L12 Fe3Pt (Pm-3m); PBEsol+DMFT; largest local d moment surviving at long times in the paramagnet: 2.272 μ_B; maximum short-time (τ = 0) d-shell moment: 2.641 μ_B
Ni2AuInSb (P3m1), (11-20) surface, 6.3 Å film; PBEsol+DMFT; largest local d moment surviving at long times in the paramagnet: 0.143 μ_B; maximum short-time (τ = 0) d-shell moment: 0.987 μ_B; quasiparticle mass renormalisation: 1.320
MoCo2Al (Fm-3m), (110) surface, film thickness 6.2 Å; PBEsol+DMFT; largest local d moment surviving at long times in the paramagnet: 0.457 μ_B; maximum short-time (τ = 0) d-shell moment: 1.853 μ_B; quasiparticle mass renormalisation: 1.570
MgO2 (Pa-3), Mn substituting for Mg, 1 in 16; PBEsol+DMFT; largest local d moment surviving at long times in the paramagnet: 4.850 μ_B; maximum short-time (τ = 0) d-shell moment: 4.865 μ_B
Na2ScCrSe4 (P2/m); PBEsol+DMFT; largest local d moment surviving at long times in the paramagnet: 3.264 μ_B; maximum short-time (τ = 0) d-shell moment: 3.455 μ_B
Ni4CuIn (F-43m); PBEsol+DMFT (remark: not the ground state); largest local d moment surviving at long times in the paramagnet: 0.152 μ_B; maximum short-time (τ = 0) d-shell moment: 1.001 μ_B
zircon-type bismuth vanadate, Co replacing Bi (Co_Bi), 25% Co substitution; PBEsol+DMFT; largest local d moment surviving at long times in the paramagnet: 3.699 μ_B; maximum short-time (τ = 0) d-shell moment: 3.739 μ_B
Co4PdSe8 (I-4m2); PBEsol+DMFT; largest local d moment surviving at long times in the paramagnet: 0.074 μ_B; maximum short-time (τ = 0) d-shell moment: 1.371 μ_B
Z-phase TaCrN; PBEsol+DMFT; largest local d moment surviving at long times in the paramagnet: 0.094 μ_B; maximum short-time (τ = 0) d-shell moment: 1.871 μ_B; quasiparticle mass renormalisation: 1.192
Mo3VTe8 (P-6m2); PBEsol+DMFT; largest local d moment surviving at long times in the paramagnet: 0.782 μ_B; maximum short-time (τ = 0) d-shell moment: 2.008 μ_B
CuAl2-type iron digermanide; PBEsol+DMFT; largest local d moment surviving at long times in the paramagnet: 0.917 μ_B; maximum short-time (τ = 0) d-shell moment: 1.892 μ_B
Mo2V2Se7Te (Cm); PBEsol+DMFT; largest local d moment surviving at long times in the paramagnet: 0.709 μ_B; maximum short-time (τ = 0) d-shell moment: 1.948 μ_B